DFT results

Calculations on YSc6AlN8 (Fm-3m) with PET-MAD-S 1.6 (machine-learned potential) yield a V/N of 11 Å³ per atom.
With revTPSS, we obtain for Cd1 Mg2 O2 S1 Te1 Zn1 (Pm, No. 6) (remark: doubtful: this method may have relaxed the cell to another structure than the given one) a calculated band-gap energy of 0.0 eV.